First-principles data

lone Hf adatom at a square-microfaceted A step on Cu(111) | transition-state theory on PBEsol with r2SCAN+rVV10's prefactor (remark: the same calculation in r2SCAN+rVV10 missed its lab check on barriers; the adatom is metastable, as it's lower once it enters or rearranges the surface) | rate per path of hopping along the step's foot (25 °C): 7.3e+07 s⁻¹ | rate per path of hopping along the step's foot (100 °C): 5.6e+08 s⁻¹ | rate per path of hopping along the step's foot (250 °C): 5.7e+09 s⁻¹ | rate per path of hopping along the step's foot (400 °C): 2.1e+10 s⁻¹
a single Nb adatom at a close-packed step of Ni(100) | transition-state theory on r2SCAN+rVV10 with RPBE's prefactor (remark: this method missed its lab check on barriers; the adatom is metastable, as it's lower once it enters or rearranges the surface) | rate per path of hopping along the step's foot (25 °C): 83000 s⁻¹ | rate per path of hopping along the step's foot (100 °C): 2.8e+06 s⁻¹ | rate per path of hopping along the step's foot (250 °C): 1.5e+08 s⁻¹ | rate per path of hopping along the step's foot (400 °C): 1.4e+09 s⁻¹
a single Rh adatom at a close-packed step of Nb(110) | transition-state theory on PBEsol (remark: the same calculation in r2SCAN+rVV10 missed its lab check on barriers) | rate per path of hopping along the step's foot (25 °C): 15000 s⁻¹ | rate per path of hopping along the step's foot (100 °C): 650000 s⁻¹ | rate per path of hopping along the step's foot (250 °C): 4.8e+07 s⁻¹ | rate per path of hopping along the step's foot (400 °C): 5.2e+08 s⁻¹
lone Au adatom at a square-microfaceted A step on Pd(111) | transition-state theory on r2SCAN+rVV10 with PBEsol's prefactor (remark: this method missed its lab check on barriers; the slab's magnetism may be an artefact) | rate per path of hopping along the step's foot (25 °C): 560000 s⁻¹ | rate per path of hopping along the step's foot (100 °C): 1.2e+07 s⁻¹ | rate per path of hopping along the step's foot (250 °C): 4e+08 s⁻¹ | rate per path of hopping along the step's foot (400 °C): 2.8e+09 s⁻¹